DFT results

ωB97M-V/SMD//B3LYP-D4 run on Si cluster model Si(SiH3)(OH)F-SiH3 undergoing Si-Si oxidation by aqueous peroxyacetic acid, stepwise oxidative pathway, 1 M etchant, 3 added explicit waters (remark: this method missed its lab check) finished: electronic energy of the reactant complex relative to the separated reactants = -42.6 kJ/mol, electronic energy of the first transition state relative to the separated reactants (Si-O forms and H transfer) = -14.3 kJ/mol, electronic energy of the intermediate relative to the separated reactants (adduct) = -19.7 kJ/mol, electronic energy of the second transition state relative to the separated reactants (Si-O forms, Si-Si breaks and O-O breaks) = 0.4 kJ/mol, electronic energy of the product complex relative to the separated reactants = -604.2 kJ/mol
r²SCAN run on O_i defect in amorphous In-Ga oxide, cation ratio In:Ga = 1:5, site that forms a peroxide in charge state 0, with O–Ga bond lengths of 1.93 and 2.01 Å for one O and 1.94 and 2.18 Å for the other, EF at the CBM, referenced to ½O2 (remark: a learned potential made the glass; not checked against measurements, and a related check on crystals missed; a single hole may be bound too weakly; one site in one model) finished: formation energy (charge -1) = 0.02 eV
r²SCAN run on F on O's site in a stack of amorphous Al2O3 between TaN(001) electrodes with 4.8 more O per nm², 2.1 Å from the electrode's outer plane at interface 1, at a site bonded to 2 Al + 1 Ta, 8.0×10¹³ per cm² (remark: one site in one model; not checked against measurements) finished: formation energy at the electrode's Fermi level (against F2 molecules and O2 molecules) = -0.24 eV
PBEsol on rescaled r2SCAN geometries run on ruthenium monoaluminide [Pm-3m], free-standing (110) nanofilm (thickness 1.05 nm), 5 layers of atoms, upper face decorated with ordered fluorine adatoms at an areal density of 7.9 nm⁻² (remark: functionals differ widely on its moments) finished: largest atomic magnetic moment = 0.00 μB
HSE06 on r2SCAN geometries run on a-InGaZnO (In:Ga:Zn = 1:3:2), Ga atom (bonded to 4 O; 3.66 Å from the defect) at an O vacancy (charge +2; the missing O was bonded to 1 In, 1 Ga and 2 Zn; nearest metals In at 2.4 Å, Zn at 2.5 Å, Zn at 2.8 Å, Ga at 3.0 Å and Ga at 3.3 Å) (remark: such values missed their lab check; a learned potential made the glass) finished: quadrupole coupling C_Q of ⁷¹Ga = 19.4 MHz
r2SCAN+rVV10 run on pseudomorphic Al on Mg(0001) finished: biaxial misfit strain (positive if stretched) (against its own fcc (111)) = 12.6 %
rev-vdW-DF2//r2SCAN+rVV10 run on Cl-capped silicon (100)-(2×1) surface, one Cl on each atom of the dimers, reaction Cl* + MoO2Cl2 → MoO2Cl3* (bound by one of its O in the place of that Cl), simulation cell cross-section 1.18 nm² (remark: r2SCAN+rVV10 missed its lab check on barriers) finished: activation barrier (from the adsorbed state) = 0.51 eV, transition-state energy (relative to the separated reactants) = 0.25 eV
PBEsol run on tetragonal (P42/nmc) ZrO2 with Mg on 6.25% of the cation sites and compensating vacancies on 3.12% of the O sites, stress-free, one quasi-random Zr30Mg2O62 cell (remark: not checked against measurements) finished: mean optical permittivity = 5.40
LAK on r2SCAN geometries run on a-InGaZnO (In:Ga:Zn = 4:2:3), Zn atom (bonded to 5 O; 3.49 Å from the defect) at interstitial H (charge -1; as H on metal; nearest metals In at 1.9 Å, In at 1.9 Å, Zn at 3.5 Å, Zn at 3.5 Å and In at 3.6 Å) (remark: such values missed their lab check; a learned potential made the glass; usually not the lowest form at this charge; includes a lasting rearrangement of the glass) finished: quadrupole coupling C_Q of ⁶⁷Zn = 16.4 MHz
ωB97M-V//ωB97X-D3(BJ) run on gaseous AlMe(OMe), name: methoxo(methyl)aluminium finished: Al 3s share of the orbital emptied by vertical ionization = 36 %, Al 3p share of the orbital emptied by vertical ionization = 30 %, C 2p share of the orbital emptied by vertical ionization = 12 %, O 2p share of the orbital emptied by vertical ionization = 8 %, share of the orbital emptied by vertical ionization that lies outside the free atoms' occupied shells = 7 %, root-mean-square radius of the orbital emptied by vertical ionization = 1.8 Å
DD-PBE0 on HSE06 geometries run on hafnium dioxide [Pca21], point defect Al_Hf, charge +1, spin 1, about C1 symmetry, nucleus: O with 1 Al at 1.94 Å and 3 Hf at 2.14 to 2.39 Å, 2.68 Å from the atom with the most spin (remark: a lower, rearranged state exists; the electron may be partly the host's own; the sign means little, as η is near 1) finished: quadrupole coupling eQVzz/h of ¹⁷O = -1.22 MHz
optB88-vdW on rev-vdW-DF2 geometries run on hydroxylated α-Al2O3(0001), with 15.3 bridging OH per nm², ordered monolayer of the aminosilane C14H16F17NSi (O-H* + R-SiMe2(NMe2) → O-SiMe2R* + HNMe2, R = 1H,1H,2H,2H-perfluorodecyl), 2.04 molecules per nm², 2 per cell (remark: this kind of calculation missed its lab check; such changes were mostly too negative) finished: change in work function on coating (the step in the vacuum level, with no band bending) = 1.00 eV
r²SCAN run on P42/nmc tetragonal ZrO2:N (3.12% of anion sites) with charge-compensating V_O (1.56% of O sites), epitaxially constrained to the polar phase's 0% biaxially strained (111) plane, in its own most stable orientation, Zr32O61N2 cell (remark: not checked against measurements) finished: shortest edge of the pseudocubic cell = 5.103 Å, middle edge of the pseudocubic cell = 5.105 Å, longest edge of the pseudocubic cell = 5.209 Å
r2SCAN on r2SCAN+rVV10 geometries run on Si27C18O45H54 model of porous organosilicate glass (SiCOH) with two methyls for every three silicon atoms, one HF molecule (remark: not checked against measurements; the glass is a bond-switching model) finished: solution energy at the lowest site (from the free gas, negative if bound, median over 5 cells) = -0.43 eV
r2SCAN+SOC run on IrCuB [Fdd2], r2SCAN structure, axes c < a < b finished: ballistic conductance per area (across the (111) plane) = 0.210 ×10¹⁵ S/m²
ωB97M-V//ωB97X-D3(BJ) run on gas-phase dissociative ionization e⁻ + SiMe2(NH2)2 → SiMe2(NH2)⁺ + NH2 + 2 e⁻ (remark: not checked against measurements) finished: thermochemical threshold energy at 0 K = 10.30 eV
RPBE run on cobalt metal [Fm-3m], point defect B_i, ferromagnetic, most stable site, B next to 6 Co, B taken from α-rhombohedral B (remark: this method missed its lab check on heats of solution) finished: solution energy (without zero-point energy) = 0.32 eV
PBE0-D3(BJ)/SMD//B3LYP-D4 run on the aqueous cleavage of the Ge-Te bond of GeH2(OH)-TeGeH3 (a cluster model of GeTe) by H3PO4, 3 further explicit waters, etchant at 1 mol/L, direct path with no adduct (remark: this method missed its lab check; the change with temperature is unreliable; the vibrations don't confirm a saddle) finished: log10 of the Eyring rate per bond in s⁻¹ (80 °C, 1 mol/L of etchant) = 0.5, log10 of the Eyring rate per bond in s⁻¹ (160 °C, 1 mol/L of etchant) = 0.7
ωB97M-V/SMD//B3LYP-D4 with no outer waters run on reaction [Hf(OH)2(H2O)6]²⁺ + C2H4O2 ⇌ [Hf(C2H3O2)(OH)(H2O)4]²⁺ + 3 H2O in aqueous solution, ligand, in any protonation state: acetate (remark: not checked against measurements, and ωB97M-V/SMD's mean absolute error on binding constants is 8.1 log units) finished: log10 of the equilibrium constant at 25 °C = 6.3, standard Gibbs energy of reaction at 25 °C = -36.2 kJ/mol
r2SCAN+rVV10 run on polar orthorhombic (Pca21) Hf0.5Zr0.5O2 with Be on 6.25% of the cation sites and compensating vacancies on 3.12% of the O sites, stress-free, one quasi-random Hf15Zr15Be2O62 cell finished: mean Born effective charge of Be = 2.01 e, mean Born effective charge of Hf = 5.17 e, mean Born effective charge of Zr = 5.27 e, mean Born effective charge of O = -2.59 e
RPBE//rev-vdW-DF2 run on the reaction Mo(CO)6* → Mo(CO)5* + CO* on Si-terminated Mo3Si(110) (remark: this method puts whole depositions too far uphill; a bond is so stretched that an adsorbate may be little more than its pieces) finished: reaction energy (each species adsorbed separately) = -1.06 eV
ωB97M-V/C-PCM//B3LYP-D4 run on aqueous cleavage of the Si-O bond of SiH-O at a corner of the cage Si4O6, whose other corners bear H (a cluster model of hydrogen silsesquioxane) by water, associative reaction in pure water with 3 more waters included explicitly (remark: this method missed its lab check; in ωB97M-V/SMD it lies below a neighboring minimum, so is no barrier from that side) finished: Gibbs energy of the second transition state relative to the separated reactants (2 H transfers, 25 °C) = 60.5 kJ/mol, Gibbs energy of the third transition state relative to the separated reactants (Si-O breaks and 2 H transfers, 25 °C) = 63.2 kJ/mol
ωB97M-V/SMD//B3LYP-D4 run on aqueous cleavage of the Si-H bond of Si-H at a corner of a ten-atom cage cut from silicon and capped with H, as on a (111) face (a cluster model of silicon) by F⁻, 1 M etchant, 3 more waters treated explicitly, associative channel (remark: this method missed its lab check) finished: gas-phase electronic part of the Gibbs energy barrier at 25 °C = 7.8 kJ/mol, continuum solvation part of the Gibbs energy barrier at 25 °C = 78.2 kJ/mol, zero-point part of the Gibbs energy barrier at 25 °C = -7.9 kJ/mol, thermal enthalpy part of the Gibbs energy barrier at 25 °C = -1.7 kJ/mol, entropic (-TΔS) part of the Gibbs energy barrier at 25 °C = 61.1 kJ/mol
LAK on r2SCAN geometries run on amorphous indium-gallium oxide (2:1 In:Ga), In atom (bonded to 6 O; 3.23 Å from the defect) at interstitial H (charge -1; as H on metal; nearest metals In at 1.9 Å, In at 1.9 Å, Ga at 2.5 Å, Ga at 2.6 Å and In at 3.2 Å) (remark: such values missed their lab check, which had only other elements; a learned potential made the glass; usually not the lowest form at this charge; includes a lasting rearrangement of the glass) finished: quadrupole coupling C_Q of ¹¹⁵In = -158 MHz